crystal	space group	theory	ρλ product along the least favorable axis [×10⁻¹⁶ Ω m²]
Ag12Ga3Sn	P4/mmm	DFT-r2SCAN	11.6